Computed values

Ca₂O₄Sn in Pbam, orthorhombic, substitutional Sc impurity at the Sn site (Sc_{Sn}), 1 in 4
functional: DFT (r2SCAN)
cell parameter a: 5.750 angstrom
lattice constant b: 9.661 angstrom
unit-cell edge length c: 3.276 angstrom
average distance from the impurity site to the 6 nearest atoms: 2.133 angstrom
volumetric strain based on volume per atom: -0.164 %

LaNiAl4Ge2 in R-3m
functional: DFT (PBEsol)
remark: without LO-TO splitting
highest optical phonon frequency at Γ: 329 1/cm